Computed values

## TaOCl(OH)3(H2O)- + Cl- + H+ = TaCl2(OH)4- + H2O (aqueous)
PBE0-D3(BJ)/SMD//B3LYP-D4 with no outer waters and a literature proton hydration energy results
remark: not checked against measurements, and ωB97M-V/SMD's mean absolute error on binding constants is 8.1 log units
common logarithm of the reaction equilibrium constant at 25 °C: 9.9

## the aqueous equilibrium [VO(O2)(OH)2]⁻ + H2O2 ⇌ [VO(O2)2(H2O)]⁻ + H2O, ligand, in any protonation state: peroxide
ωB97M-V/C-PCM//B3LYP-D4 with no outer waters results
remark: not checked against measurements, and ωB97M-V/SMD's mean absolute error on binding constants is 8.1 log units
common logarithm of the reaction equilibrium constant at 25 °C: 3.5

## VO2Cl(OH)- + Cl- + H+ = VO2Cl2- + H2O (aqueous)
ωB97M-V/SMD//B3LYP-D4 with 12 explicit outer waters plus a DLPNO-CCSD(T) correction found without them results
remark: not checked against measurements, and ωB97M-V/SMD's mean absolute error on binding constants is 1.8 log units; a large T1 diagnostic
common logarithm of the reaction equilibrium constant at 25 °C: -0.9

## the aqueous equilibrium [Ta(SO4)(OH)3(H2O)2] + HSO4⁻ + H⁺ ⇌ [Ta(SO4)2(OH)(H2O)3] + H2O, ligand, in any protonation state: sulfate
PBE0-D3(BJ)/SMD//B3LYP-D4 with no outer waters and a literature proton hydration energy results
remark: not checked against measurements, and ωB97M-V/SMD's mean absolute error on binding constants is 8.1 log units
common logarithm of the reaction equilibrium constant at 25 °C: -9.9